Calculated properties

| Formula | Space group | System | Method | Remark | E$_{sol}$ relative to the pure solute element [eV] |
|---|---|---|---|---|---|
| tetragonal iridium oxide IrO$_{2}$ | P4$_{2}$/mnm, tetragonal | dilute Co dopant | r²SCAN | it replaces Ir; with a chemical potential of -0.65 eV for the replaced atom | -1.31 |
| monoclinic Ca-Ga compound CaGa$_{4}$ | C2/m, monoclinic | dilute Hf dopant | r²SCAN | it replaces Ga; with a chemical potential of -0.17 eV for the replaced atom | 0.39 |
| hexagonal hafnium aluminum nitride Hf$_{5}$Al$_{3}$N | P6$_{3}$/mcm, hexagonal | dilute Cu dopant | r²SCAN | it replaces Al; with a chemical potential of -0.67 eV for the replaced atom | 0.26 |
| L12 MnNi$_{3}$ | Pm-3m, cubic | dilute Si dopant | r²SCAN | it replaces Mn; with a chemical potential of -0.81 eV for the replaced atom | -1.64 |